First-principles data

According to HSE06-D3(BJ)//r²SCAN+rVV10, the reaction CH3* → CH2* + H* (decomposition of an adsorbed fragment; the group's H moves to a surface Si atom that is two bonds from its site, and its C atom bonds to a surface Si atom that is bonded to its site) at the two atoms of one dimer (Si-CH3 and Si-H) on otherwise clean Si(001)-2×1 (2.36 nm² cell) (remark: not checked against measurements; a bare dimer is flat rather than buckled in some state; a state with two lone dangling bonds may have a lower, spin-polarized form) has a net energy change on reaction, ΔE of 0.43 eV. At the r²SCAN+rVV10//rev-vdW-DF2 level, the reaction Ru(cyclo[CCHCHCHCHCH])(tmm)* → Ru(tmm)* + cyclo[CCHCHCHCHCH]* on Ru(0001) (tmm: trimethylenemethane) (remark: this method puts whole depositions too far uphill) shows a reaction energy at infinite separation of the adsorbed species of 0.65 eV. At the rev-vdW-DF2 level, Mo(NH)Cl2* dissociation to MoNCl2* and H* on the Mo/N termination of β-Mo2N(001) (remark: this method puts whole depositions too far uphill) shows a reaction energy at infinite separation of the adsorbed species of -0.12 eV. According to HSE06-D3(BJ)//r²SCAN+rVV10, the etch step CCl4(g) → CCl3 (near the surface, with no covalent bond to it) + Cl (on 3 Mo) (CCl4 breaking its C-Cl bond) on monolayer MoS2, with one top S in 16 missing (1.40 nm² surface cell) (remark: not checked against measurements; the path was followed in a higher electronic state) has a reaction energy from the separated reactants to the product of -1.22 eV. According to optB88-vdW//rev-vdW-DF2, the reaction Mo(cyclo[C(CHCH3)CHCHCHCH])* → Mo* + cyclo[C(CHCH3)CHCHCHCH]* on Mo(110) (remark: this method puts whole depositions too far uphill) has a reaction energy at infinite separation of the adsorbed species of -0.12 eV. At the optB88-vdW//r²SCAN+rVV10 level, the reaction O-H* + HfCpCl3 → O-Hf(C5H5)Cl2* + HCl (HfCpCl3 = trichloro(cyclopentadienyl)hafnium) on β-Si3N4(0001) with 6.0 × 10¹⁴ cm⁻² OH and 6.0 × 10¹⁴ cm⁻² NH (1.50 nm² supercell) (remark: not checked against measurements; the gaseous product is hardly bound there; the slab has a lower form) shows a ΔE, separated reactants → adsorbed products of -0.23 eV. According to optB88-vdW//r²SCAN+rVV10, the reaction Mo(cht)(CO)3 → C10H7MoO3* + H* (by C-H scission, on the surface's metal atoms; Mo(cht)(CO)3 = tricarbonyl(cycloheptatriene)molybdenum) at a full inhibitor layer of butanal (bound by butanal → C4H7O* + ½ H2; 5.6 per nm²) on bare TiN(100) (1.78 nm² cell) (remark: not checked against measurements; a product has no bond to the surface, and might desorb; its electronic state is in doubt) has a ΔE, separated reactants → adsorbed products of 1.62 eV. At the rev-vdW-DF2 level, the reaction RhCl(PF3)* → RhCl* + PF3* on Rh(111) precovered with 6.0 O per nm² (1.01 nm² cell) (remark: this method puts whole depositions too far uphill) shows a reaction energy at infinite separation of the adsorbed species of -0.47 eV. According to HSE06-D3(BJ)//r²SCAN+rVV10, the reaction O-[C4H12NSi]* + MoO2Cl2 → O-MoOCl2(O[C4H12NSi])* at a full inhibitor layer of bis(dimethylamino)dimethylsilane (bound by SiMe2(NMe2)2 + H* → SiC4H12N* + C2H7N; 0.7 per nm²) on methylated a-SiO2 representing SiOCH, with surface densities of 2.8 nm⁻² for Si-CH3 and 1.4 nm⁻² for OH (1.45 nm² supercell) (remark: not checked against measurements; one patch of a glass that a learned potential made; the slab may have a lower form) has a ΔE, separated reactants → adsorbed products of -0.30 eV. At the r²SCAN+rVV10//rev-vdW-DF2 level, the reaction Al(N(CH3)2)3* + TiCpCl3* → Al(N(CH3)2)3Cl* + TiCpCl2* on Al-terminated Al3Ti(110) (remark: this method puts whole depositions too far uphill; may include the slab's own magnetism) shows a reaction energy at infinite separation of the adsorbed species of -0.70 eV. At the r²SCAN+rVV10 level, the reaction [C4H3N]H* + Hf(NMe2)4 → [C4H3N]Hf(NMe2)3* + HNMe2 (Hf(NMe2)4 = tetrakis(dimethylamido)hafnium) at a full inhibitor layer of pyrrole (bound by pyrrole → C4H4N* + ½ H2; 4.7 per nm²) on bare W(110) surface (1.48 nm² supercell) (remark: not checked against measurements) shows a ΔE, separated reactants → adsorbed products of -0.60 eV and a reaction energy between isolated reactants and isolated products of 0.00 eV. At the rev-vdW-DF2//r²SCAN+rVV10 level, the reaction Hf(OtBu)4 → Hf(OtBu)3* + OtBu* (Hf(OtBu)4 = tetrakis(tert-butoxo)hafnium) at a full inhibitor layer of 3-hexyne (bound by hexyne → C6H9* + ½ H2; 2.7 per nm²) on bare Cu(111) surface (1.48 nm² supercell) (remark: not checked against measurements) shows a ΔE, separated reactants → adsorbed products of 2.96 eV. According to r²SCAN+rVV10, the reaction Ru(tmm)(CO)3 → Ru(tmm)(CO)2* + CO* (Ru(tmm)(CO)3 = tricarbonyl(trimethylenemethane)ruthenium) at a full inhibitor layer of acetylacetone (enol) (bound by Hacac → C5H7O2* + ½ H2; 2.7 per nm²) on bare Co(0001) (1.47 nm² cell) (remark: not checked against measurements; the inhibitors move aside, over an unknown barrier) has a ΔE, separated reactants → adsorbed products of -0.18 eV. At the RPBE//rev-vdW-DF2 level, the Co(CH2CHCH)* ⟶ Co* + CH2CHCH* dissociation on the Si-terminated (111) facet of CoSi2 (remark: this method puts whole depositions too far uphill) shows a reaction energy at infinite separation of the adsorbed species of 0.12 eV. According to r²SCAN+rVV10//rev-vdW-DF2, the H-elimination step cyclo[C(CH3)CH2CH2CH2CH]* → cyclo[C(CH3)CH2CH2CHCH]* + H* on an Ir(211) slab (remark: not checked against measurements) has a reaction energy at infinite separation of the adsorbed species of -0.71 eV. According to RPBE//rev-vdW-DF2, the reaction Al(C2H5)3Cl* + Ti(N(CH3)2)2Cl* → Ti(N(CH3)2)2(C2H5)Cl* + Al(C2H5)2Cl* on Al-terminated γ-TiAl(110) (remark: this method puts whole depositions too far uphill) has a reaction energy at infinite separation of the adsorbed species of 0.26 eV. At the rev-vdW-DF2//r²SCAN+rVV10 level, the reaction O-H* + Ru(EtCp)(dmpd) → O-Ru(dmpd)* + EtCpH (Ru(EtCp)(dmpd) = (2,4-dimethylpentadienyl)(ethylcyclopentadienyl)ruthenium) on a-Al2O3 (7.2 OH/nm²) (1.11 nm² supercell) (remark: not checked against measurements; one patch of a glass that a learned potential made; the slab has a lower form) shows a ΔE, separated reactants → adsorbed products of 0.34 eV, a reaction energy between isolated reactants and isolated products of 1.48 eV and an energy of desorption of the volatile product of 1.14 eV. At the RPBE//rev-vdW-DF2 level, the reaction CH2C(CH)CH2* → CH2C(C)CH2* + H* on Si-terminated tetragonal MoSi2(112) (remark: not checked against measurements) shows a reaction energy at infinite separation of the adsorbed species of -0.22 eV. At the rev-vdW-DF2//r²SCAN+rVV10 level, the reaction [C5H7O2]* + Hf(NMe2)4 → NMe2* + [C5H7O2]Hf(NMe2)3* (Hf(NMe2)4 = tetrakis(dimethylamido)hafnium) at a full inhibitor layer of acetylacetone (enol) (bound by Hacac + OH* → C5H7O2* + H2O; 3.3 per nm²), less one molecule per cell, on a-HfO2 (6.7 OH/nm²) (1.19 nm² supercell) (remark: not checked against measurements; one patch of a glass that a learned potential made; other bonds change too) shows a ΔE, separated reactants → adsorbed products of 0.05 eV.